At the ωB97M-V/SMD//B3LYP-D4 level, the attack of the F⁻ ion on Si(SiH3)3–Cl (a cluster mimicking halogen-etched silicon) with Si–Cl bond cleavage under aqueous conditions (no further explicit waters, etchant at 1 mol/L, direct path with no adduct) (remark: this method missed its lab check; no saddle was found, so a constrained structure stands in for it; with so few waters the separated reactants lie too high, so the etchant seems too reactive) shows a ΔG‡ relative to separated reactants (Si-F forming, Si-Cl breaking, 25 °C) of 19.2 kJ mol⁻¹. According to ωB97M-V/C-PCM//B3LYP-D4, the aqueous cleavage of the Si-Si bond of Si(SiH3)2(OH)-SiH3 (a cluster model of silicon) by water (no further explicit waters, etchant at 1 mol/L, direct path with no adduct) (remark: this method missed its lab check) has a Gibbs energy of the transition state relative to the separated reactants (Si-O forms, Si-Si breaks and H transfer, 25 °C) of 149.4 kJ/mol and a G_rel of the product complex (25 °C, reference: infinitely separated reactants) of -74.5 kJ mol⁻¹.